1. Ba3HfZr2O9 in Amm2, No. 38, fixed Ba3HfTi2O9 cell: DFT (r2SCAN) conduction-band effective mass 0.49 mₑ
2. SnWO5 in Pmn21, No. 31: DFT (PBE) conduction-band effective mass 0.74 mₑ
3. Ba2ZrTiO6 in P4/mmm, No. 123: DFT (PBEsol) (remark: doubtful) conduction-band effective mass 0.67 mₑ
4. scheelite LaNbO4, +2% (001) biaxial strain, out-of-plane dimension fixed: DFT (PBE) (remark: doubtful) conduction-band effective mass 3.76 mₑ
5. Ba2HfPbO6 in P4/mmm: PW91 conduction-band effective mass 0.17 mₑ
6. GaScO3 in R3m, No. 160, fixed GaAlO3 cell: DFT (r2SCAN) conduction-band effective mass 0.67 mₑ
7. NaLaHf2O6 in I-42m: DFT (PBEsol) (remark: doubtful) conduction-band effective mass 1.19 mₑ
8. MgZnO2 in Cm, No. 8, (001) biaxial strain, ε = -3%: DFT (PBEsol) conduction-band effective mass 0.26 mₑ
9. Sb2SSeTe in R3m, No. 160, +1.5% (0001) biaxial strain, out-of-plane dimension fixed: PBE+D3(BJ) (remark: doubtful) conduction-band effective mass 0.32 mₑ
10. LiNaO in P4/nmm, No. 129: DFT (PBEsol) conduction-band effective mass 0.49 mₑ
11. ScLaAl2O6 in P-3m1, No. 164: DFT (PBEsol) conduction-band effective mass 0.41 mₑ
12. SrAl2ZrO6 in P4/mmm, No. 123: DFT (PBEsol) conduction-band effective mass 0.59 mₑ
13. Zr2GeSiO8 in I-4, No. 82, (100) biaxial strain, ε = +2%: DFT (PBE) conduction-band effective mass 1.38 mₑ
14. Ag2In2IClBr2 in P4mm, No. 99: DFT (r2SCAN) conduction-band effective mass 0.43 mₑ
15. Si5GeN8 in Pm, No. 6: DFT (LDA) conduction-band effective mass 0.51 mₑ
16. SrNbAsO6 in P312, No. 149: DFT (PBE) conduction-band effective mass 0.66 mₑ
17. Lu2GaScO6 in P-6m2, No. 187: DFT (LDA) conduction-band effective mass 0.84 mₑ
18. BiAlO3 in R3m, +1.5% biaxial strain in the (0001) plane: revPBE conduction-band effective mass 0.32 mₑ
19. AgAlSeS in I212121, No. 24: PBEsol+D3 conduction-band effective mass 0.17 mₑ
20. GeSi2N4 in Pm, No. 6: DFT (PBE) conduction-band effective mass 0.40 mₑ
21. HfPtS4 in P2/m, No. 10: PBE+D3(BJ) conduction-band effective mass 0.41 mₑ
22. ZrTi3O8 in Cm, No. 8, (100) biaxial strain, ε = +2.4%: r2SCAN+D3(BJ)-ATM conduction-band effective mass 2.47 mₑ
23. Al6MoO12 in R-3, No. 148: DFT (PBEsol) (remark: doubtful) conduction-band effective mass 6.13 mₑ
24. W2Mo2S7Se in Pm, No. 6, uniaxial [010] strain of -3%, laterally clamped: GFN1-xTB (tight binding) (remark: doubtful) conduction-band effective mass 1.03 mₑ
25. chalcopyrite MgSiN2, -0.5% [001] uniaxial strain: revPBE (remark: doubtful: the differences between the cells may be largely numerical noise or rounding) conduction-band effective mass 0.43 mₑ
26. GeTaVS6, sheet: DFT (LDA) (remark: doubtful: the gap is so narrow that the bands may be inverted) conduction-band effective mass 2.98 mₑ
27. SnGe3I8 in P-6m2, No. 187: rev-vdW-DF2 conduction-band effective mass 0.76 mₑ
28. WMoO4 in Cm, No. 8, at 2 gigapascals: rev-vdW-DF2 (remark: doubtful) conduction-band effective mass 0.64 mₑ
29. MgZn3S3Se in R3m, No. 160: mBJ conduction-band effective mass 0.27 mₑ
30. RbAg3O2 in P-3m1, No. 164: DFT (LDA) conduction-band effective mass 1.68 mₑ
31. chalcopyrite MgSiP2, (001) biaxial strain, ε = +3%: DFT (LDA) conduction-band effective mass 0.36 mₑ
32. SnZnO2 in P21/m, No. 11: PBE+D3(BJ) conduction-band effective mass 0.40 mₑ